First-principles data

compound; space group; case; functional; remark; result
SrAuAs; I41md; (110) surface, 4.6 Å film; HSE06; doubtful: it includes the strain energy of another functional's geometry; E_surf 0.62 J/m²
Ba6RhSb2; P31m; neutral vacant Ba site (11-fold site), supercell size: 27 atoms; PBEsol; doubtful: a label or description may not fit the structure that was computed; "mean outward NN displacement Δr around the defect -0.300 Å; displacement d_max of the most displaced host atom 3.140 Å"
ordered In0.75Al0.25N(11-20) slab; R-3m; 6.4 Å thick film; r2SCAN; -; E_surf 1.68 J/m²
NbCo7; Fm-3m; Ti substitutional on Nb, on 1 of 4 sublattice sites; PBEsol; -; "DOS near E_F (about ±0.4 eV) 1.229 states/eV per atom; spin polarization near E_F -37.07 %; M_tot per cell 32.99 Bohr magnetons; maximum site-projected spin moment 1.670 Bohr magnetons"
NaZnP; P63/mmc; Li substituting for Zn, 1 in 8; PBEsol; doubtful; "M_tot per cell 0.142 Bohr magnetons; maximum site-projected spin moment 0.021 Bohr magnetons"
Ca2Pd3Ga; R-3m; neutral Ga on the Pd site, 24-atom host supercell, chemical potentials taken from the elemental phases; HSE06; doubtful: it includes the strain energy of another functional's geometry; energy of formation 0.85 eV
RuTlF6; R-3m; -; HSE06; -; maximum site-projected spin moment 2.270 Bohr magnetons
ZrTi2N2O3; C2/m; C substituting for N (next to 4 Ti), 1 in 12; HSE06; -; "a-axis length 10.16 Å; unit-cell parameter b 3.920 Å; lattice constant c 9.943 Å; average distance from the dopant site to its 4 nearest neighbors 2.106 Å; atomic volume change ΔΩ/Ω_0 0.373 %"